Calculations on CdAl4Sb4S (R3m) (start: r²SCAN) with G0W0@r²SCAN yield a least direct gap by G0W0 from r2SCAN of 1.56 eV and an excess of the least direct gap over the band gap by G0W0 from r2SCAN of 0.00 eV. Calculations on DyEr6S8(100) (#225) with RPBE yield an adsorption energy of H by RPBE of -0.11 eV.